Calculated properties

We ran r2SCAN+U shifted to the HSE06 gap on MgTi<sub>2</sub>O<sub>4</sub> (P1, #1) and found that its refractive index extrapolated to infinite wavelength is 2.15, its electronic contribution to the dielectric constant is 4.64, its real part of the complex refractive index at 589 nm is 2.44, its long-wavelength birefringence is 0.158, its optical anisotropy Δn (589 nm) is 0.344 and its optical absorption edge at 1 μm⁻¹ (direct transitions only) is 2.29 eV. When Ti<sub>3</sub>TaPd (C2/m, #12) is calculated with DFT (r2SCAN), the zz component of the Ta electric-field-gradient tensor in its principal axis system is 2.29 ×10²¹ V/m², the (V<sub>xx</sub> − V<sub>yy</sub>)/V<sub>zz</sub> at the Ta site is 0.97, the Ta quadrupolar coupling magnitude is 176 MHz, the highest Ta NQR frequency is 33.8 MHz, the zz component of the Pd electric-field-gradient tensor in its principal axis system is 8.43 ×10²¹ V/m² and the (V<sub>xx</sub> − V<sub>yy</sub>)/V<sub>zz</sub> at the Pd site is 0.78. We ran DFT (r2SCAN) on BaV<sub>8</sub>O<sub>21</sub> (P-1, #2) and found that its hole band mass in a direction inclined at 12° to [100] is 2.3 mₑ and its effective mass of holes at 12° to the ac-plane normal is 13 mₑ. When Ba<sub>2</sub>Sr<sub>2</sub>Bi<sub>2</sub>Se (I4/mmm, #139) is calculated with r2SCAN+rVV10, the average QTAIM atomic volume of Ba is 35.5 Å3, the average QTAIM atomic volume of Sr is 21.0 Å3, the average QTAIM atomic volume of Bi is 72.4 Å3 and the average QTAIM atomic volume of Se is 34.7 Å3. When dolomite-type MgSn(BO<sub>3</sub>)<sub>2</sub> is calculated with r2SCAN + spin-orbit coupling, the SOC-induced valence-band spin splitting is 0.00 meV, the VB spin-splitting coefficient α is 0.00 eV Å, the conduction-band spin splitting is 0.00 meV and the conduction-band spin-splitting constant α is 0.00 eV Å. We ran DFT (r2SCAN) on CaNi<sub>2</sub>RhB (P4/mmm, #123) and found that its V/N is 13.1 A^3/atom. We ran r2SCAN+rVV10 on AgBiGeTe<sub>3</sub> (Imm2, #44) and found that its occupied Ge 4s band center relative to the Fermi level is -7.57 eV, its number of 4p electrons per germanium atom in filled states is 2.1, its number of 5s electrons per tellurium atom in filled states is 1.8, its occupied Te 5s band center relative to the Fermi level is -11.34 eV, its number of 5p electrons per tellurium atom in filled states is 4.4 and its occupied Te 5p band center relative to the Fermi level is -2.93 eV. When TlTbSe<sub>2</sub> (R-3m, #166) is calculated with r2SCAN+rVV10 shifted to the HSE06 gap, the refractive index extrapolated to infinite wavelength is 2.76, the electronic contribution to the dielectric constant is 7.60, the real part of the complex refractive index at 589 nm is 3.03, the long-wavelength birefringence is 0.090, the optical anisotropy Δn (589 nm) is 0.118 and the optical absorption edge at 1 μm⁻¹ (direct transitions only) is 2.74 eV. We ran r2SCAN+rVV10 on Rb<sub>4</sub>Cd<sub>3</sub>SnCl<sub>12</sub> (Im-3m, #229) and found that its number of 4p electrons per rubidium atom in filled states is 6.0, its occupied Rb 4p band center relative to the valence band maximum is -10.68 eV, its number of 4d electrons per cadmium atom in filled states is 10, its occupied Cd 4d band center relative to the valence band maximum is -8.29 eV, its number of 5s electrons per tin atom in filled states is 1.9 and its occupied Sn 5s band center relative to the valence band maximum is -4.84 eV. When RbAlP<sub>2</sub>S<sub>7</sub> (C2, #5) is calculated with r2SCAN+rVV10, the calculated energy band gap is 2.93 eV. We ran DFT (r2SCAN) on CaSb<sub>2</sub>F<sub>8</sub> (C2/m, #12) and found that its r2SCAN-calculated gap in the absence of spin-orbit effects is 5.01 eV. We ran DFT (r2SCAN) on Y<sub>3</sub>Pt<sub>2</sub> (R-3, #148) and found that its number of 4d electrons per yttrium atom in filled states is 2.0, its occupied Y 4d band center relative to the Fermi level is -2.39 eV, its number of 5d electrons per platinum atom in filled states is 9.0 and its occupied Pt 5d band center relative to the Fermi level is -3.67 eV. We ran r2SCAN+rVV10 on CuAlCr<sub>4</sub>Te<sub>8</sub> (F-43m, #216) and found that its number of 3d electrons per copper atom in filled states is 9.8, its occupied Cu 3d band center relative to the valence band maximum is -2.44 eV, its number of 3p electrons per aluminum atom in filled states is 1.8, its number of 3d electrons per chromium atom in filled states is 4.8, its occupied Cr 3d band center relative to the valence band maximum is -2.43 eV and its number of 5s electrons per tellurium atom in filled states is 1.7. We ran r2SCAN + spin-orbit coupling on UO2(O2)·4H2O (C2/c) and found that its SOC-induced valence-band spin splitting is 0.00 meV, its VB spin-splitting coefficient α is 0.00 eV Å, its conduction-band spin splitting is 0.00 meV and its conduction-band spin-splitting constant α is 0.00 eV Å. We ran hybrid DFT (HSE06) on SrMn<sub>4</sub>O<sub>8</sub> (C2/m, #12) and found that its magnitude of the largest Mn magnetic moment within atomic spheres is 3.34 μ_B. We ran DFT (r2SCAN) on Mg<sub>2</sub>SnN (R-3m, #166) and found that its V/N is 16.9 A^3/atom. We ran DFT (r2SCAN) on Ca3Cu4Sn4 (Immm) and found that its electronic DOS at the Fermi energy is 0.46 per eV per atom. We ran DFT (r2SCAN) on Ba<sub>2</sub>Pt<sub>3</sub>AgGa<sub>4</sub> (P-4m2, #115) and found that its barium 5d density of states at the Fermi energy per eV per barium atom is 0.58, its platinum 5d density of states at the Fermi energy per eV per platinum atom is 0.30, its silver 4d density of states at the Fermi energy per eV per silver atom is 0.070, its gallium 4s density of states at the Fermi energy per eV per gallium atom is 0.066 and its gallium 4p density of states at the Fermi energy per eV per gallium atom is 0.66. We ran r2SCAN + spin-orbit coupling on ordered Bi<sub>2</sub>Se<sub>0.5</sub>S<sub>2.5</sub> (C2/m, #12) and found that its SOC-induced valence-band spin splitting is 0.00 meV, its VB spin-splitting coefficient α is 0.00 eV Å, its conduction-band spin splitting is 0.00 meV and its conduction-band spin-splitting constant α is 0.00 eV Å. When TaMnRuRh (F-43m, #216) is calculated with DFT (r2SCAN) (remark: metallic, and in good metals electrons carry most of the heat), the Pugh's ratio B/G is 2.16, the longitudinal speed of sound is 5.53 km s⁻¹, the transverse sound velocity is 2.96 km s⁻¹, the average sound speed v<sub>avg</sub> is 3.31 km s⁻¹, the θ<sub>D</sub> is 400 K and the κ<sub>min</sub> is 1.1 W/m·K. We ran r2SCAN+rVV10 on BaCaNiZn (R3m, #160) and found that its width of the energy range where the principal components of Re ε differ in sign is 0.00 eV and its mean imaginary part of the interband dielectric function from 800 to 2500 nm is 36. We ran r2SCAN+rVV10 on Y<sub>4</sub>GaI<sub>5</sub> (C2/m, #12) and found that its yttrium 4d density of states at the Fermi energy per eV per yttrium atom is 0.99, its gallium 4s density of states at the Fermi energy per eV per gallium atom is 0.002, its gallium 4p density of states at the Fermi energy per eV per gallium atom is 0.10 and its iodine 5p density of states at the Fermi energy per eV per iodine atom is 0.050. When Tl<sub>3</sub>Mo<sub>10</sub>O<sub>30</sub> (C2/m, #12) is calculated with r2SCAN+U, the net magnetization is 0.02 μB/atom. We ran DFT (r2SCAN) on Mn<sub>3</sub>Ni (P4/mmm, #123) and found that its L* value is 71, its CIELAB red-green coordinate a* is -1, its b* is -1 and its CIELAB chroma is 1. When K3HgNp2O9 (P-3m1) is calculated with hybrid DFT (HSE06), the calculated direct band gap is 2.08 eV. We ran DFT (r2SCAN) on LaYAu<sub>2</sub> (Amm2, #38) and found that its reflectance at a wavelength of 450 nm is 44 %, its reflectance at a wavelength of 550 nm is 59 %, its reflectance at a wavelength of 633 nm is 63 % and its reflectance at a wavelength of 650 nm is 64 %. We ran DFT (r2SCAN) on HfPt<sub>2</sub>Zn (I4/mmm, #139) and found that its V/N is 15.9 A^3/atom. When TiTa2NbB4 (Pmm2) is calculated with DFT (r2SCAN), the number of 2p electrons per boron atom in filled states is 2.5 and the occupied B 2p band center relative to the Fermi level is -4.12 eV. When Sr2CuO3 (Immm) is calculated with r2SCAN shifted to the HSE06 gap, the refractive index extrapolated to infinite wavelength is 2.12, the electronic contribution to the dielectric constant is 4.50, the real part of the complex refractive index at 589 nm is 2.27, the long-wavelength birefringence is 0.637, the optical anisotropy Δn (589 nm) is 0.919 and the optical absorption edge at 1 μm⁻¹ (direct transitions only) is 3.45 eV. When Cr<sub>2</sub>PdAu<sub>6</sub> (C2/m, #12) is calculated with DFT (r2SCAN), the enthalpy of formation is -0.12 eV/atom. When FeCoAs (P-62m, #189) is calculated with DFT (r2SCAN), the bulk modulus K is 161 GPa. When Na<sub>2</sub>BiCrF<sub>8</sub> (Cmmm, #65) is calculated with r2SCAN+U, the electron effective mass along c is 1.0 mₑ, the b-axis electron effective mass is 3.6 mₑ and the electron effective mass along the a axis is 30 mₑ.